DFT results

| Formula | Symmetry | Case | Functional | Result |
|---|---|---|---|---|
| BaAg2S2 | P-3m1 | - | r2SCAN | Hill-averaged shear modulus GH 20.16 GPa; Hill-averaged Young's modulus 54.01 GPa; elastic modulus C11 90.45 GPa; elastic modulus C12 35.85 GPa; elastic modulus C13 38.97 GPa |
| Ta3WC4 | C2/m | (001) biaxial strain, ε = +3% | PBEsol | density of states within about 0.2 eV of the Fermi energy 0.387 states/eV per atom |